Calculated properties

Zn₃MgSi₂O₈ (#5), neutral Zn vacancy (site 2 of 2), 28 atoms per supercell, pure elements as reference
functional: PET-OMat-S+D3(BJ) (machine-learned potential)
defect formation energy: 6.47 eV